ζ-V4C3 / r²SCAN+SOC / mean density of states in a window of roughly ±0.2 eV centred on E_F: 0.460 states/eV per atom
ZrGa2-type TiAl2 / vdW-DF2 / mean density of states in a window of roughly ±0.2 eV centred on E_F: 0.470 states/eV per atom
D03 Cu3Sn, under 8 GPa pressure / LDA / mean density of states in a window of roughly ±0.2 eV centred on E_F: 0.203 states/eV per atom / mean Fermi velocity ⟨v_F⟩: 12.70 10⁵ m/s
Ta4Nb5 in P-3m1 / GGA-PBEsol / mean density of states in a window of roughly ±0.2 eV centred on E_F: 1.375 states/eV per atom
In2RuAlO6 in R-3, on the lattice of Bi2RuAlO6 / WC / mean density of states in a window of roughly ±0.2 eV centred on E_F: 0.457 states/eV per atom / spin polarization P close to the Fermi level: -98.65 % / maximum site-projected spin moment: 0.787 μB
LaHg2Tl in Fm-3m / BLYP (remark: doubtful) / mean density of states in a window of roughly ±0.2 eV centred on E_F: 0.481 states/eV per atom
Pd2B in Pnnm, uniaxial [010] strain of -2.4%, laterally clamped / AM05 / mean density of states in a window of roughly ±0.2 eV centred on E_F: 0.271 states/eV per atom
Fe5PtPd4 in Cmmm / r²SCAN / mean density of states in a window of roughly ±0.2 eV centred on E_F: 0.562 states/eV per atom / spin polarization P close to the Fermi level: -55.27 % / maximum site-projected spin moment: 3.184 μB
PdCu2In2 in R-3m / GAM / mean density of states in a window of roughly ±0.2 eV centred on E_F: 0.273 states/eV per atom
Pt2Pd3Cu in P4/mmm, +1.6% [100] uniaxial strain / BEEF-vdW / mean density of states in a window of roughly ±0.2 eV centred on E_F: 1.522 states/eV per atom
SrPd2Sn2 in P4/nmm / GGA-PBEsol / mean density of states in a window of roughly ±0.2 eV centred on E_F: 0.486 states/eV per atom
Nb2Ru3IrCo2 in Pmm2, under 15 GPa pressure / LDA / mean density of states in a window of roughly ±0.2 eV centred on E_F: 0.938 states/eV per atom
BaAlBr6 in Fm-3m / r²SCAN-L / mean density of states in a window of roughly ±0.2 eV centred on E_F: 1.379 states/eV per atom
Rh3ReAs4 in Pm, +2% biaxial strain in (001), no Poisson relaxation / MS-B86bl / mean density of states in a window of roughly ±0.2 eV centred on E_F: 0.548 states/eV per atom
ZrSe in P6_3/mmc / HSE06 / mean density of states in a window of roughly ±0.2 eV centred on E_F: 0.210 states/eV per atom / mean Fermi velocity ⟨v_F⟩: 6.018 10⁵ m/s
CoPt2Pd in P4/mmm / GGA-PBEsol / mean density of states in a window of roughly ±0.2 eV centred on E_F: 1.095 states/eV per atom / mean Fermi velocity ⟨v_F⟩: 3.796 10⁵ m/s / spin polarization P close to the Fermi level: -24.70 % / polycrystalline shear modulus in the Voigt-Reuss-Hill approximation: 102.1 GPa / Hill-averaged Young's modulus: 269.5 GPa / elastic constant C11: 435.4 GPa
La2YO2 in I4/mmm, +2.4% [100] uniaxial strain / r²SCAN / mean density of states in a window of roughly ±0.2 eV centred on E_F: 1.051 states/eV per atom / ΔE vs. the undeformed cell: 3.867 meV/atom / uniaxial stress (tension positive): 1.747 GPa
Pt3Al in Cmmm / HSE03 / mean density of states in a window of roughly ±0.2 eV centred on E_F: 0.302 states/eV per atom / mean Fermi velocity ⟨v_F⟩: 6.430 10⁵ m/s
AuCuIn2 in P-6m2 / HISS / mean density of states in a window of roughly ±0.2 eV centred on E_F: 0.268 states/eV per atom
Ti3SSe2Te3 in P3m1, keeping the Hf3SSe2Te3 lattice / HSE06 / mean density of states in a window of roughly ±0.2 eV centred on E_F: 0.101 states/eV per atom
Hf2ScN in P63/mmc, +3% biaxial strain in the (10-10) plane / AM05 / mean density of states in a window of roughly ±0.2 eV centred on E_F: 1.116 states/eV per atom
Ba2PtCu in R3m, -2.25% biaxial strain in the (0001) plane, other dimensions held / MS1 / mean density of states in a window of roughly ±0.2 eV centred on E_F: 0.913 states/eV per atom / mean Fermi velocity ⟨v_F⟩: 3.068 10⁵ m/s
NdZnIn3 in I4mm / HSE06 / mean density of states in a window of roughly ±0.2 eV centred on E_F: 0.351 states/eV per atom / spin polarization P close to the Fermi level: 47.62 % / maximum site-projected spin moment: 3.155 μB
Mg4Sc5Ni in P4/mmm, +1% [001] uniaxial strain / vdW-DF-C09 / mean density of states in a window of roughly ±0.2 eV centred on E_F: 1.006 states/eV per atom / ΔE vs. the undeformed cell: 0.289 meV/atom / uniaxial stress (tension positive): 0.396 GPa